First-principles data

We ran r2SCAN on Ti11Co4In9 intermetallic in Cmmm and found that its mean Bader charge (Ti) is 1.08 e, its mean Bader charge (Co) is -1.33 e and its mean Bader charge (In) is -0.73 e.